DD-r2SCAN gives N_{O} in hafnon (hafnium(IV) silicate) (net spin 1 μB at charge +2 and 0 μB at charge +1, in a metastable form at charge +2) (remark: one charge is never the lowest (negative U); the same atoms are lower as another defect; the spin is unsure; such values missed their lab check) a relaxation energy (charge +2, from the geometry of charge +1) of 1.48 eV, a Huang Rhys factor (charge +2, from the geometry of charge +1) of 34, an effective phonon energy (charge +2, along the +2/+1 configuration coordinate) of 38 meV, a relaxation energy (charge +1, from the geometry of charge +2) of 1.56 eV, a Huang Rhys factor (charge +1, from the geometry of charge +2) of 34 and an effective phonon energy (charge +1, along the +2/+1 configuration coordinate) of 41 meV.
HISS gives Va_{C}-Al_{Si} in 4H-carborundum (space group P63mc) (on the hexagonal site of Si and the quasi-cubic site of C, net spin 0 μB at charge -1 and 1 μB at charge -2, in a metastable form at charge -1) (remark: the spin is unsure; a lower electronic state was found; such values missed their lab check) a relaxation energy (charge -1, from the geometry of charge -2) of 0.64 eV, a Huang Rhys factor (charge -1, from the geometry of charge -2) of 17, an effective phonon energy (charge -1, along the -1/-2 configuration coordinate) of 34 meV, a relaxation energy (charge -2, from the geometry of charge -1) of 0.62 eV, a Huang Rhys factor (charge -2, from the geometry of charge -1) of 16 and an effective phonon energy (charge -2, along the -1/-2 configuration coordinate) of 35 meV.
DD-r2SCAN predicts that Au on Si's site next to interstitial Mn in diamond cubic Si (space group Fd-3m) (net spin 3 μB at charge +1 and 4 μB at charge 0) (remark: may be a broken-symmetry spin state; such values missed their lab check) has a relaxation energy (charge +1, from the geometry of charge 0) of 0.10 eV, a Huang Rhys factor (charge +1, from the geometry of charge 0) of 5.3, an effective phonon energy (charge +1, along the +1/0 configuration coordinate) of 19 meV, a relaxation energy (charge 0, from the geometry of charge +1) of 0.09 eV, a Huang Rhys factor (charge 0, from the geometry of charge +1) of 5.0 and an effective phonon energy (charge 0, along the +1/0 configuration coordinate) of 18 meV.